a-Al0.78Ta0.14Zr0.08O1.68
functional: r2SCAN+rVV10
remark: a learned potential made the glass; this method failed its lab check; its conductivities tend to be low
AF thermal conductivity at 600 K: 1.43 W/mK